Within r2SCAN, the (001) surface of AgS2 (Pa-3) (6.1 Å film) is found to have an average nearest-neighbor distance of 2.212 Å, a separation of the film's two opposite outermost atomic planes of 4.338 Å and a separation of the closest pair of atoms of 2.024 Å.
Within r2SCAN, the (11-20) surface of AgCu3Ni2Sn2 (R-3m) (6.4 Å film) is found to have an average nearest-neighbor distance of 2.519 Å, a separation of the film's two opposite outermost atomic planes of 4.743 Å and a separation of the closest pair of atoms of 2.446 Å.
intermetallic CaAuZn2(010) (Cmcm, no. 63) (film 9.9 angstroms in thickness) was studied in r2SCAN, where its average nearest-neighbor distance equals 2.673 Å, its separation of the film's two opposite outermost atomic planes equals 8.277 Å and its separation of the closest pair of atoms equals 2.526 Å.
Within HSE06, perovskite CdO3Sn(100) (film 8.4 angstroms in thickness) is found to have an average nearest-neighbor distance of 2.048 Å, a separation of the film's two opposite outermost atomic planes of 7.676 Å and a separation of the closest pair of atoms of 1.963 Å.
Within HSE06, the (100) surface of Cs2MoOBr5 (I4mm) (7.5 Å film) is found to have an average nearest-neighbor distance of 2.592 Å, a separation of the film's two opposite outermost atomic planes of 7.074 Å and a separation of the closest pair of atoms of 1.657 Å.
A (010) slab of sodium gold selenide NaAuSe2 (P21/c, no. 14) (film 4.2 angstroms in thickness) was studied in r2SCAN, where its average nearest-neighbor distance equals 2.532 Å, its separation of the film's two opposite outermost atomic planes equals 4.150 Å and its separation of the closest pair of atoms equals 2.421 Å.
The (110) surface of FeCo4Al3 (P4/mmm) (8.0 Å film) was studied in PBEsol, where its average nearest-neighbor distance equals 2.392 Å, its separation of the film's two opposite outermost atomic planes equals 6.243 Å and its separation of the closest pair of atoms equals 2.323 Å.
A (10-10) slab of magnesium copper arsenide MgCuAs (P63mc, no. 186) (film 17.7 angstroms in thickness) was studied in r2SCAN, where its average nearest-neighbor distance equals 2.505 Å, its separation of the film's two opposite outermost atomic planes equals 16.73 Å and its separation of the closest pair of atoms equals 2.327 Å.
Within r2SCAN, a (100) slab of lead cadmium tin telluride PbCdSnTe3 (Imm2, no. 44) (film 8.8 angstroms in thickness) is found to have an average nearest-neighbor distance of 2.886 Å, a separation of the film's two opposite outermost atomic planes of 7.333 Å and a separation of the closest pair of atoms of 2.780 Å.
A (100) slab of tantalum boride TaB2 (I41/amd, no. 141) (film 6.4 angstroms in thickness) was studied in r2SCAN, where its average nearest-neighbor distance equals 1.980 Å, its separation of the film's two opposite outermost atomic planes equals 4.893 Å and its separation of the closest pair of atoms equals 1.774 Å.
Within r2SCAN, intermetallic Zr4TiIn3(100) (I4/mmm, no. 139) (film 10.8 angstroms in thickness) is found to have an average nearest-neighbor distance of 3.027 Å, a separation of the film's two opposite outermost atomic planes of 8.947 Å and a separation of the closest pair of atoms of 2.908 Å.
Within r2SCAN, Ag2CuSbTe4(100) (I-42m, no. 121) (film 15.5 angstroms in thickness) is found to have an average nearest-neighbor distance of 2.662 Å, a separation of the film's two opposite outermost atomic planes of 15.64 Å and a separation of the closest pair of atoms of 2.560 Å.
An atomically thin sheet of HoIS (Pmmn, no. 59) (number of layers: 1) was studied in rVV10 (remark: doubtful: the cells may be in different spin or electronic states, so their differences needn't come from the stated change), where its average nearest-neighbor distance equals 2.832 Å and its lattice parameter b equals 5.339 Å.
The (100) surface of NaCoF3 (Pnma) (11.2 Å film) was studied in HSE06 (remark: not the ground state), where its average nearest-neighbor distance equals 2.045 Å, its separation of the film's two opposite outermost atomic planes equals 10.39 Å and its separation of the closest pair of atoms equals 1.911 Å.
The (10-10) surface of CrPdAs (P-62m) (16.8 Å film) was studied in PBEsol, where its average nearest-neighbor distance equals 2.455 Å, its separation of the film's two opposite outermost atomic planes equals 15.03 Å and its separation of the closest pair of atoms equals 2.377 Å.
Within r2SCAN, the (001) surface of CaMgAuAl (C2/m) (7.6 Å film) is found to have an average nearest-neighbor distance of 2.713 Å, a separation of the film's two opposite outermost atomic planes of 6.517 Å and a separation of the closest pair of atoms of 2.587 Å.
Within HSE06, a (010) slab of cesium lithium antimonide Cs2LiSb (Cmcm, no. 63) (film 21.8 angstroms in thickness) is found to have an average nearest-neighbor distance of 3.223 Å, a separation of the film's two opposite outermost atomic planes of 21.15 Å and a separation of the closest pair of atoms of 2.582 Å.
intermetallic RuRh2Co2Al5(010) (Cm, no. 8) (film 6.2 angstroms in thickness) was studied in r2SCAN, where its average nearest-neighbor distance equals 2.477 Å, its separation of the film's two opposite outermost atomic planes equals 4.226 Å and its separation of the closest pair of atoms equals 2.399 Å.
Within PBEsol, the (100) surface of TaNbN2 (Imm2) (5.8 Å film) is found to have an average nearest-neighbor distance of 2.066 Å, a separation of the film's two opposite outermost atomic planes of 4.140 Å and a separation of the closest pair of atoms of 1.989 Å.
Within r2SCAN, a (100) slab of hafnium titanium carbide HfTi2C (Cmmm, no. 65) (film 4.6 angstroms in thickness) is found to have an average nearest-neighbor distance of 2.129 Å, a separation of the film's two opposite outermost atomic planes of 2.678 Å and a separation of the closest pair of atoms of 2.082 Å.
Within PBEsol, a (10-11) slab of intermetallic IrPd2Sn4 (approximately 11 Å thick, indexed in the ordered unit cell, with Ge on the outermost Sn sites) is found to have an average nearest-neighbor distance of 2.601 Å, a geometric thickness (center to center of the outermost atoms) of 8.403 Å and a substituent–host NN distance in the slab of 2.435 Å.
intermetallic Hf4MnFe3(110) (P4/mmm, no. 123) (film 4.4 angstroms in thickness) was studied in PBEsol, where its average nearest-neighbor distance equals 2.503 Å, its separation of the film's two opposite outermost atomic planes equals 2.346 Å and its separation of the closest pair of atoms equals 2.492 Å.
Within r2SCAN, intermetallic VCr2Pt8(001) (Immm, no. 71) (film 5.8 angstroms in thickness) is found to have an average nearest-neighbor distance of 2.619 Å, a separation of the film's two opposite outermost atomic planes of 3.819 Å and a separation of the closest pair of atoms of 2.549 Å.
Within r2SCAN, intermetallic V4Cr5(110) (I4/mmm, no. 139) (film 6.1 angstroms in thickness) is found to have an average nearest-neighbor distance of 2.430 Å, a separation of the film's two opposite outermost atomic planes of 3.974 Å and a separation of the closest pair of atoms of 2.401 Å.
Within r2SCAN, intermetallic TaNbW6(100) (Imm2, no. 44) (film 7.9 angstroms in thickness) is found to have an average nearest-neighbor distance of 2.607 Å, a separation of the film's two opposite outermost atomic planes of 6.466 Å and a separation of the closest pair of atoms of 2.492 Å.
Within PBEsol, a (001) slab of intermetallic Sc2GaSn3 (approximately 8 Å thick, indexed in the ordered unit cell, with Zn on the outermost Sn sites) is found to have an average nearest-neighbor distance of 2.901 Å, a geometric thickness (center to center of the outermost atoms) of 4.298 Å and a substituent–host NN distance in the slab of 2.890 Å.
Within PBEsol, intermetallic MnFe3Ni(110) (I4mm, no. 107) (film 5.9 angstroms in thickness) (remark: doubtful) is found to have an average nearest-neighbor distance of 2.362 Å, a separation of the film's two opposite outermost atomic planes of 4.141 Å and a separation of the closest pair of atoms of 2.304 Å.
A sheet of CoPS3 (C2/m) (2 layers) was studied in r²SCAN+rVV10, where its average nearest-neighbor distance equals 2.152 Å, its geometric thickness (center to center of the outermost atoms) equals 8.883 Å and its avg. interlayer spacing equals 6.037 Å.
Within r2SCAN, a (11-20) slab of lanthanum yttrium copper silicide LaYCu2Si2 (P-3m1, no. 164) (film 6.2 angstroms in thickness) is found to have an average nearest-neighbor distance of 2.558 Å, a separation of the film's two opposite outermost atomic planes of 4.282 Å and a separation of the closest pair of atoms of 2.337 Å.
intermetallic Ru2CoAl2(001) (I4/mmm, no. 139) (film 21.1 angstroms in thickness) was studied in PBEsol, where its average nearest-neighbor distance equals 2.509 Å, its separation of the film's two opposite outermost atomic planes equals 19.29 Å and its separation of the closest pair of atoms equals 2.469 Å.
Within r2SCAN, a (10-10) slab of yttrium molybdenum antimonide Y6MoSb2 (P-62m, no. 189) (film 7.0 angstroms in thickness) is found to have an average nearest-neighbor distance of 3.044 Å, a separation of the film's two opposite outermost atomic planes of 5.181 Å and a separation of the closest pair of atoms of 2.882 Å.
intermetallic Mn3Ni(10-10) (P63/mmc, no. 194) (film 8.5 angstroms in thickness) was studied in r2SCAN, where its average nearest-neighbor distance equals 2.338 Å, its separation of the film's two opposite outermost atomic planes equals 6.991 Å and its separation of the closest pair of atoms equals 2.280 Å.